First-principles data

1. rhombohedral LiSc2BiO6 (R3): BEEF-vdW elastic stiffness coefficient c44 51.34 GPa, Poisson's ratio ν_H in the Hill approximation 0.280, longitudinal sound velocity v_l (polycrystalline) 5.821 km/s, aggregate shear-wave velocity V_S 3.218 km/s, Debye temperature from elastic wave velocities 458.8 K
2. monoclinic AlB2N3 (Cm), at 4 GPa: DD-r2SCANH calculated minimum vertical band gap 5.391 eV
3. tetragonal AgCu2SbTe4 (I-42m): DFT (PBEsol) elastic stiffness coefficient c33 68.33 GPa, elastic stiffness coefficient c44 22.60 GPa, Poisson's ratio ν_H in the Hill approximation 0.358, longitudinal sound velocity v_l (polycrystalline) 3.490 km/s, aggregate shear-wave velocity V_S 1.641 km/s, Debye temperature from elastic wave velocities 179.6 K
4. tetragonal YCu4Zn2 (I4/mmm), +0.75% biaxial strain in the (001) plane: DFT (PBEsol) calculated band gap 0.00 eV